Computed values

With PBEsol, we obtain for Cu3Au5 [I4/mmm] (-2.4% uniaxial strain along [110]) a cell volume per atom of 15 Å³ per atom.
Calculations on YbPd2Pb2 [I4/mmm] with PBEsol yield an electronic DOS in a window of about ±0.2 eV centered on the Fermi energy of 0.440 states/eV per atom.